Calculated properties

We ran SCAN on δ-titanium hydride (Fm-3m) and found that its density of states N(E) averaged over approximately EF ± 0.2 eV is 0.542 states/eV per atom and its mean magnitude of the group velocity on the Fermi surface is 1.993 10⁵ m/s.
We ran r2SCAN meta-GGA on Ti3CdC (Pm-3m) and found that its density of states N(E) averaged over approximately EF ± 0.2 eV is 0.679 states/eV per atom.
When Sc2InYN4 (Cmmm) is calculated with AM05, the volume is 12 Å³/atom.
When ordered SnTe0.25Se0.75 (Pm-3m) is calculated with DFT (PBEsol), the Debye temperature (elastic) is 234.6 K.
We ran DFT (PBEsol) on CsCl-type LuAu (+3% (001) biaxial strain, out-of-plane dimension fixed) (remark: doubtful) and found that its strain energy Es is 26.86 meV/atom.
We ran DFT (PBEsol) on NbRu2Ir (P4/mmm) and found that its single-crystal elastic constant C13 is 242.5 GPa, its single-crystal elastic constant C33 is 445.8 GPa, its single-crystal elastic constant C44 is 227.9 GPa, its isotropically averaged Drude plasma energy is 7.368 eV, its in-plane Drude plasma frequency is 7.299 eV and its Drude plasma frequency for light polarized along c is 7.503 eV.
We ran DFT (PBEsol) on TaP (tantalum phosphide) (I4_1md) (at p = 4 GPa) and found that its single-crystal elastic constant C44 is 120.6 GPa, its isotropic Poisson ratio (VRH) is 0.274, its longitudinal sound velocity vl (polycrystalline) is 5.907 km/s, its polycrystalline transverse sound velocity is 3.296 km/s and its Debye temperature (elastic) is 441.1 K.
When NiAgIr2 (P4/mmm) (lattice fixed to that of NiAgCu2) is calculated with DFT (PBEsol), the ρλ figure of merit for basal-plane transport is 4.554 10⁻¹⁶ Ω m² and the ρλ along the c-axis is 5.074 10⁻¹⁶ Ω m².